{"formula": "Cu3SeBr2(0 1 0) slab", "sg": "Imm2, No. 44", "xc": "RPBE", "remark": "on (010), next to Cu", "RPBE activation energy for O2 dissociation from the gas phase [eV]": 1.42}
{"formula": "ordered Na0.5Li1.5Mo3Se3S", "sg": "R3, No. 146", "xc": "HSE06", "computed band gap [eV]": 2.09}
{"formula": "NaCdAlS3", "sg": "Cc", "xc": "r2SCAN+rVV10", "net spin moment [μB/atom]": 0.00}
{"formula": "LaAsS(0 0 1) slab", "sg": "Pnma, No. 62", "xc": "r2SCAN", "surface energy per unit area [J/m²]": 0.56}
{"formula": "GdBiV5O14(AsO4)", "sg": "C2", "xc": "r2SCAN", "remark": "the magnetic order is undecided", "net spin moment [μB/atom]": 0.27}
{"formula": "TiTa4N5(01-12) slab", "sg": "R-3m, No. 166", "xc": "r2SCAN", "surface energy per unit area [J/m²]": 2.85}
{"formula": "Cd2Sb2AsI", "sg": "C2/c, No. 15", "xc": "r2SCAN+rVV10", "bulk modulus [GPa]": 37}
{"formula": "NiAgCd2", "sg": "Fm-3m, No. 225", "xc": "r2SCAN", "net spin moment [μB/atom]": 0.00}
{"formula": "Ba2Nb4O7", "sg": "P4/mmm, No. 123", "xc": "r2SCAN", "surface energy of the most stable facet and termination [J/m²]": 0.73}
{"formula": "Co4Rh5Zn", "sg": "P4/mmm", "xc": "r2SCAN", "maximum atomic magnetic moment μ_max [μB]": 2.28, "magnetisation μ_0M [T]": 1.16, "magnitude of the spin polarization at the Fermi level [%]": 53, "energy by which FM order is favored over the best competing order [meV per magnetic atom]": 18}
{"formula": "SrCa3CdO5", "sg": "Immm, No. 71", "xc": "HSE06", "computed E_g (direct) [eV]": 2.94}
{"formula": "CsBeSiH5", "sg": "P21/c, No. 14", "xc": "r2SCAN", "bulk modulus [GPa]": 8}
{"formula": "AgAlP2S6", "sg": "P-31c, No. 163", "xc": "r2SCAN+rVV10", "bulk modulus [GPa]": 35}
{"formula": "RuAl2", "sg": "P6222", "xc": "r2SCAN", "modulus of rigidity (G) [GPa]": 114, "modulus of elasticity [GPa]": 283}
{"formula": "MgHg2Te3", "sg": "Cc, No. 9", "case": "Ag at an interstitial site (Ag_i)", "xc": "r2SCAN+rVV10", "remark": "in a cell of 12 atoms, may include the filling of a band", "Ag binding energy (one added atom) [eV]": -1.32}
{"formula": "SrCa2(O2)3", "sg": "C2/c, No. 15", "xc": "r2SCAN", "formation energy from the elements [eV per atom]": -2.12}
{"formula": "Sr4MgSiTe2Se", "sg": "P63/mmc, No. 194", "case": "neutral Se monovacancy (V_Se)", "xc": "r2SCAN+rVV10", "change in net spin moment caused by a single vacancy [μB]": 0.00}
{"formula": "ordered GaSb0.25As0.75(3 3 1) slab", "sg": "P-43m, No. 215", "xc": "r2SCAN+rVV10", "surface energy per unit area [J/m²]": 0.92}
{"formula": "BaAuC4", "sg": "Pmma, No. 51", "case": "spin polarization neglected", "xc": "r2SCAN+rVV10", "theoretical density [g/cm3]": 6.55, "cohesive energy E_c [eV per atom]": 6.43, "electronic DOS g(E_F) [per eV per atom]": 0.254}
{"formula": "CaAl2Si2As2", "sg": "R-3m, No. 166", "xc": "HSE06+D3", "net spin moment [μB/atom]": 0.00}
{"formula": "CsLaTaNbO7", "sg": "Cm", "xc": "r2SCAN", "formation energy from the elements [eV per atom]": -3.17}
{"formula": "CaNi2O2", "sg": "P-3m1, No. 164", "xc": "r2SCAN", "volume per atom [Å³/atom]": 11.6}
{"formula": "Co7IrPt24", "sg": "Pm-3m", "xc": "r2SCAN", "maximum atomic magnetic moment μ_max [μB]": 2.31, "magnetisation μ_0M [T]": 0.54, "magnitude of the spin polarization at the Fermi level [%]": 7, "energy by which FM order is favored over the best competing order [meV per magnetic atom]": 11}
{"formula": "La6Ac2O10NF", "sg": "P2/m, No. 10", "xc": "r2SCAN", "theoretical density [g/cm3]": 7.17, "E_compound − E_competing phases [meV atom⁻¹]": 27, "cohesive energy E_c [eV per atom]": 6.73}
{"formula": "wolframite-type NiMoO4", "xc": "r2SCAN+rVV10", "formation energy from the elements [eV per atom]": -1.88, "measured": "NiMoO4 (C2/m): formation enthalpy -251.3 kcal/mol (298 K)"}
{"formula": "Sr3SbBr3", "sg": "I4132, No. 214", "xc": "r2SCAN", "theoretical density [g/cm3]": 3.84, "E_compound − E_competing phases [meV atom⁻¹]": 12, "cohesive energy E_c [eV per atom]": 3.73}
{"formula": "ordered Mg1.5Zn0.5Pt", "sg": "Fd-3m, No. 227", "case": "spin polarization neglected", "xc": "r2SCAN", "formation energy from the elements [eV per atom]": -0.72}
{"formula": "Li2HgAl2S5", "sg": "C2, No. 5", "case": "substitutional P on the S site (P_S)", "xc": "the study of a defect (r2SCAN, along one configuration coordinate)", "RT width of the acceptor PL band [eV]": 0.39, "Huang-Rhys factor of the defect": 12.6}
{"formula": "LiGdZn6Ni8(CN)32", "sg": "P222", "xc": "r2SCAN", "volume per atom [Å³/atom]": 16.0}
{"formula": "LaPd3Si(1 0 0) slab", "sg": "P4/nmm, No. 129", "xc": "r2SCAN", "surface energy per unit area [J/m²]": 1.35}
{"formula": "RbGa3O5", "sg": "Pmma", "xc": "derived from the study of a defect (r2SCAN, against HSE06's band edges), and from the study of self-trapping (r2SCAN, with the carrier's self-interaction removed)", "reaction energy for replacement of a hole by a proton [eV]": -1.47}
{"formula": "FeNiP6", "sg": "Pn-3, No. 201", "xc": "r2SCAN", "net spin moment [μB/atom]": 0.00}